Computed values

r²SCAN predicts that an O atom (bonded to 1 In, 1 Ga and 1 Zn; 3.24 Å from the defect) at an O vacancy (charge 0; the missing O was bonded to 2 In and 1 Ga; nearest metals Ga at 1.4 Å, In at 1.7 Å, In at 2.3 Å, Ga at 3.3 Å and Zn at 3.8 Å) in amorphous InGaZnO4 of low density (4.75 g/cm³) (remark: not checked against measurements; a learned potential made the glass; with the core hole its sign may differ) has an initial-state ΔBE(O 1s) vs. the O mean in the defect-free film of 0.41 eV and an O 1s binding energy shift in the initial-state approximation, relative to the same atom without the defect of 0.17 eV.